First-principles data

Q: What does DFT-HSE06 give for orthorhombic CdAsP (Pna2$_1$)?
A: The computed smallest direct gap is 1.90 eV and the computed E$_{gap}$ with SO coupling is 1.82 eV.

Q: What does DFT-r2SCAN give for a neutral O monovacancy in orthorhombic ordered Ba$_{0.75}$Sr$_{0.25}$SnO$_3$ (Pmmm)?
A: The total magnetic moment change ΔM upon vacancy formation is 0.00 μB.

Q: What does r2SCAN+U give for γ-LiFeO2 (I41/amd)?
A: The shear modulus G is 90 GPa and the Young modulus is 223 GPa.

Q: What does r2SCAN+U give for LuVO3 (Pnma)?
A: The mass per unit volume is 8.31 g/cc and the E$_{compound}$ − E$_{competing}$ phases is -21 meV atom⁻¹.